- monoclinic WV2S2Se4 in Cm, in the WMo2S2Se4 lattice: LDA magnetic moment per atom 0.00 μ_B/atom